transition-state theory on rev-vdW-DF2//r2SCAN+rVV10 (no better than guessing on published processes) predicts that the initial uptake of bis(ethylcyclopentadienyl)ruthenium with no inhibitor on Ru(0001) (bare) versus SiOCH, represented by methylated amorphous SiO$_{2}$ with 2.8 Si–CH$_{3}$ and 1.4 OH per nm² (precursor supplied at 10 Pa) (remark: this method missed its lab check on sticking probabilities; first steps on ideal surfaces, not a film's selectivity; one patch of a glass that a learned potential made; the limits are for a further step that takes 1 s or no time; the slab may have a lower form; this approach missed its lab check on selectivity; uptake on Ru(0001) may be too high; uptake on SiOCH may be too high) has a lower limit of the common logarithm of the Ru(0001)-to-SiOCH uptake-rate ratio at 150 °C of 19.1 and an upper limit of log10 of the uptake rate on Ru(0001) over that on SiOCH at 150 °C of 22.0.